- (11-20) rhombohedral CuLaRhZn surface (R3m), 6.4 Å thick: MS-PBEl calculated band gap 0.00 eV
- RbSe2Ti, film with its surfaces parallel to the (001) planes, slab thickness of about 8 Å, surface indexed in the ordered cell: DFT (LDA) (remark: doubtful: the gap is so narrow that the bands may be crossed or inverted) calculated band gap 0.10 eV
- (1 1 0) monoclinic La3NPSb surface (P21/m), 11.5 Å thick: AM05 calculated band gap 0.59 eV
- orthorhombic Cd4SSe2Te (Amm2): B3LYP calculated band gap 1.34 eV